Computed values

| Crystal | Symmetry | System | Theory | Remark | Result |
|---|---|---|---|---|---|
| monoclinic HfO<sub>2</sub> | - | Mn atom occupying a Hf lattice site (MnHf), net spin 4 μB at charge -1 and 5 μB at charge -2 | DD-r2SCAN | the host also self-traps holes; such values missed their lab check | emission width at 0 K (hole capture at charge -2) 0.51 eV |
| 4H-SiC | P6<sub>3</sub>mc, #186 | Mo interstitial (Mo<sub>i</sub>), net spin 1 μB at charge +1 and 0 μB at charge 0 | hybrid DFT (HSE06) | such values missed their lab check | emission width at 0 K (electron capture at charge +1) 0.34 eV; emission width at 0 K (hole capture at charge 0) 0.38 eV |
| β-Si<sub>3</sub>N<sub>4</sub> | - | Ge atom occupying a N lattice site (GeN), on the N site with 3 Si neighbours at a mean 1.74 Å, net spin 0 μB at charge +3 and 1 μB at charge +2, in a metastable form at charge +2 | hybrid DFT (HSE06) | it has rearranged away from the named sites; one charge is never the lowest (negative U); such values missed their lab check | emission width at 0 K (electron capture at charge +3) 0.49 eV |
| wurtzite AlN | P6<sub>3</sub>mc, #186 | Y-vacancy pair (YAl–VAl), net spin 2 μB at charge +1 and 3 μB at charge 0, in a metastable form at charge 0 | hybrid DFT (HSE06) | the same atoms are lower as another defect; a lower electronic state was found; such values missed their lab check | emission width at 0 K (electron capture at charge +1) 0.55 eV; emission width at 0 K (hole capture at charge 0) 0.60 eV |
| diamond cubic Si | - | S-Ni pair (S<sub>Si</sub>–Ni<sub>i</sub>), net spin 0 μB at charge 0 and 1 μB at charge -1, in a metastable form at charge 0 | DD-r2SCAN | it has rearranged away from the named sites; such values missed their lab check | emission width at 0 K (electron capture at charge 0) 0.11 eV; emission width at 0 K (hole capture at charge -1) 0.11 eV |
| α-quartz SiO<sub>2</sub> | - | Hg atom occupying a Si lattice site (HgSi), net spin 1 μB at charge -1 and 0 μB at charge -2, in a metastable form at charge -1 | DD-r2SCAN | such values missed their lab check | emission width at 0 K (electron capture at charge -1) 0.56 eV; emission width at 0 K (hole capture at charge -2) 0.52 eV |
| Si2N2O | Cmc21 | vacancy of O, net spin 0 μB at charge +2 and 1 μB at charge +1 | hybrid DFT (HSE06) | one charge is never the lowest (negative U); such values missed their lab check | emission width at 0 K (electron capture at charge +2) 0.68 eV |
| wurtzite GaN | P6<sub>3</sub>mc, #186 | Ge atom occupying a N lattice site (GeN), net spin 0 μB at charge +5 and 1 μB at charge +4, in a metastable form at charge +5 | hybrid DFT (HSE06) | it has rearranged away from the named sites; the same atoms are lower as another defect; one charge is never the lowest (negative U); an unsure charge correction; one charge would lose its carrier to a band; such values missed their lab check | emission width at 0 K (electron capture at charge +5) 0.39 eV |
| m-ZrO<sub>2</sub> | - | Rh atom occupying a Zr lattice site (RhZr), net spin 2 μB at charge +1 and 1 μB at charge 0 | hybrid DFT (HSE06) | such values missed their lab check | emission width at 0 K (electron capture at charge +1) 0.50 eV |
| corundum (Al<sub>2</sub>O<sub>3</sub>) | - | P atom occupying an Al lattice site (PAl), net spin 0 μB at charge +2 and 1 μB at charge +1 | DD-r2SCAN | one charge is never the lowest (negative U); such values missed their lab check | emission width at 0 K (hole capture at charge +1) 0.78 eV |